Computed values

When the recoil ejection of Si from the surface of β-Si3N4(0001), bare and reconstructed (Si atom 0.61 Å below the topmost atom, with 4 Si-N bonds to the surface, 19.68 eV recoil along the outward surface normal, 1.50 nm² cell, 0 K, single trajectory) is calculated with r²SCAN molecular dynamics, the kinetic energy of the Si along the normal (at 43.07 fs) is 4.14 eV, the kinetic energy of the Si along the normal (at 53.1 fs) is 2.95 eV, the kinetic energy of the Si along the normal (at 66.2 fs) is 1.87 eV, the kinetic energy of the Si along the normal (at 80.64 fs) is 1.21 eV and the kinetic energy of the Si along the normal (at 100.58 fs) is 0.88 eV.